Calculated properties

compound; system; method; remark; distance between the attacked P and the leaving O [angstrom]; distance of the molecule's sulfur atom from the attacked phosphorus atom [angstrom]; distance between the attacking molecule's sulfur and the transferring hydrogen [angstrom]; distance between the leaving O and the transferred H [angstrom]
borophosphosilicate glass with three B and two P to 14 Si (modelled as Si28B6P4O75); reaction P-O + H2S → P-SH + H-O of one molecule with one P-O bond, at one 1.57 Å bond picked for a low transition state and for a low product, with the attacked P bonded to 4 O, and the leaving O to 1 P and 1 Si at an angle of 151° to the bond, with the molecule beside it, before it reacts; r²SCAN+rVV10; the glass is a bond-switching model; 1.56; 3.87; 1.34; 4.95